crystal & symmetry & system & method & remark & result \\
\hline
wurtzite GaN & P63mc & Ca on Ga's site next to Li on Ga's site & HSE06 & the host may rearrange around Ca_Ga–Li_Ga(+1) & binding energy (Ca(Ga)[0] + Li(Ga)[+1] ⇌ (Ca(Ga)-Li(Ga))[+1], positive if bound) 1.71 eV \\
(1 1 1)-oriented O₄SiSr₂ surface & Fddd & terminated by Sr over O, from the bulk band edges & HSE06 & - & valence band maximum below the vacuum level 4.1 eV \\
LaPt₂In₇ intermetallic & I4/mmm & (1 0 3) slab, terminated by half a layer of La over In & r2SCAN & - & outward relaxation of surface La atoms relative to the slab center -0.04 Å \\
Ta₅Se₈ (tantalum selenide) & C2/m & (1 1 1̄) slab, terminated by Se over Se and TaSe₂ & r2SCAN & - & scalar surface stress ½ Tr f (positive if tensile) 1.1 N/m \\